{"formula": "trisilylamine adsorbed on Ge(100)-(2×1), with one Cl on each dimer atom", "case": "coverage 0.78 per nm², reacted: split into Si3NH8Cl (with Cl from the surface, unbound) and H (on Ge), 1 Si-H bond opened", "xc": "r2SCAN+rVV10", "remark": "not checked against measurements; other products may be lower", "reactive adsorption energy from the gas (negative if exothermic) [eV]": -0.87}
{"formula": "hexafluoroacetylacetone (enol) adsorbed on hydroxylated monoclinic HfO2(001), with 7.6 bridging OH per nm²", "case": "coverage 0.95 per nm², reacted: split into C5HO2F6 (on Hf) and H (on O), 1 O-H bond opened", "xc": "ωB97M-V//r2SCAN+rVV10", "remark": "not checked against measurements; other products may be lower", "reactive adsorption energy from the gas (negative if exothermic) [eV]": -1.67}
{"formula": "Si2H6 on anatase TiO2(101) after fluorination to 5.2 terminal and 5.2 bridging F per nm²", "case": "coverage 0.86 per nm², reacted: split into 2 × SiH3 (on F), 1 Si-Si bond opened", "xc": "rev-vdW-DF2//r2SCAN+rVV10", "remark": "not checked against measurements; electrons probably enter the slab's conduction band, so it's sensitive to the cell and method; other products may be lower", "reactive adsorption energy from the gas (negative if exothermic) [eV]": -1.62}
{"formula": "Hf(NMe2)4 adsorbed on GaN(10-10), with one F on each top Ga and one H on each top N", "case": "coverage 1.01 per nm², reacted: HfC8H25N4 (with H from the surface, on F)", "xc": "HSE06-D3//r2SCAN+rVV10", "remark": "not checked against measurements; other products may be lower", "reactive adsorption energy from the gas (negative if exothermic) [eV]": -2.36}
{"formula": "Zr(NEtMe)4 adsorbed on fluorinated rutile SnO2(110), with 4.7 terminal F and 4.7 bridging F per nm²", "case": "coverage 0.58 per nm², reacted: its Zr on 2 F, rearranged, and in the adsorbate 1 N-N bond formed", "xc": "r2SCAN+rVV10", "remark": "not checked against measurements; electrons probably enter the slab's conduction band, so it's sensitive to the cell and method; depends on the slab's thickness; other products may be lower", "reactive adsorption energy from the gas (negative if exothermic) [eV]": -3.61}